Simulation summary

Task: estimate the HSE06 result for InAlTe3 (space group Cc, #9).
Answer: computed least direct gap 1.81 eV

Task: estimate the r2SCAN result for MnNi4 (space group I4/m, #87).
Answer: volume 11.1 Å³ per atom

Q: What does r2SCAN+rVV10 give for In2MoO6 (space group C2/c, #15)?
A: The density is 6.54 g/cm³, the energy above competing phases is 14 meV/atom and the cohesive energy is 5.13 eV/atom.

Task: estimate the r2SCAN+U result for BaYNiO4 (space group P21/m, #11).
Answer: computed band gap 0.26 eV